DFT results

W2Co (I4/mcm) / r2SCAN / nearest neighbours (Co–Co): 2.38 Å / nearest neighbours (W–Co): 2.53 Å
CaZn4Si3 (P4/mmm) / r2SCAN / nearest neighbours (Si–Si): 2.34 Å / nearest neighbours (Zn–Si): 2.49 Å / nearest neighbours (Ca–Si): 3.21 Å
HfZr2NiCu2Al3 (Amm2) / r2SCAN / nearest neighbours (Cu–Al): 2.50 Å / nearest neighbours (Ni–Al): 2.53 Å / nearest neighbours (Hf–Ni): 2.64 Å / nearest neighbours (Zr–Ni): 2.68 Å
Ti3CrRh2 (Cmmm) / r2SCAN / nearest neighbours (Ti–Cr): 2.55 Å / nearest neighbours (Ti–Rh): 2.65 Å
Ca2MgAgN (P4/mmm) / r2SCAN / nearest neighbours (Mg–N): 2.12 Å / nearest neighbours (Ca–N): 2.46 Å / nearest neighbours (Ca–Ag): 3.24 Å
VCrIr6 (P-6m2) / r2SCAN / nearest neighbours (Cr–Ir): 2.65 Å / nearest neighbours (V–Ir): 2.66 Å
CaCoPt2Si2 (Cmmm) / r2SCAN / nearest neighbours (Co–Si): 2.26 Å / nearest neighbours (Pt–Si): 2.50 Å / nearest neighbours (Ca–Si): 3.07 Å
SrGaSb (Pnma) / r²SCAN+rVV10 / nearest neighbours (Ga–Ga): 2.67 Å / nearest neighbours (Ga–Sb): 2.79 Å / nearest neighbours (Sr–Sb): 3.27 Å
K3Bi3ZrS8 (R-3m) / r²SCAN+rVV10 / nearest neighbours (Zr–S): 2.60 Å / nearest neighbours (Bi–S): 2.82 Å / nearest neighbours (K–S): 3.14 Å
TlAg2CrCl8 (P2/m) / r²SCAN+U+rVV10 / nearest neighbours (Cr–Cl): 2.35 Å / nearest neighbours (Tl–Cl): 2.52 Å / nearest neighbours (Ag–Cl): 2.63 Å
MgTi2O4 (Imma) / r²SCAN+U / nearest neighbours (Ti–O): 1.95 Å / nearest neighbours (Mg–O): 2.08 Å
WIr (P4/mmm) / r2SCAN / nearest neighbours (Ir–Ir): 2.76 Å / nearest neighbours (W–W): 2.76 Å